Calculated properties

## wurtzite Al0.67Sc0.33N with B on 8.33% of the cation sites, (0001) film at -2% biaxial strain, one quasi-random Al28Sc16B4N48 cell
DFT-PBEsol results
remark: not checked against measurements
open-circuit longitudinal sound velocity along the c axis: 8.16 km s⁻¹